First-principles data

r2SCAN+rVV10 predicts that a C atom (in a molecule with no bond to the surface; bonded to 2 H, C and Si) of intact adsorbed Si(nPr)(OMe)3 on CH$_{3}$-functionalized a-SiO$_{2}$ with 4.1 Si-CH$_{3}$ sites per nm² (adsorbate coverage of 0.69 per nm²) (remark: one small patch, and a learned potential made the glass) has a length of the C–H bond of 1.10 angstrom, a bond length d(C-C) of 1.53 angstrom, a length of the C–Si bond of 1.85 angstrom and a height h above the top non-H atom of the adsorbate-free slab of 1.8 angstrom.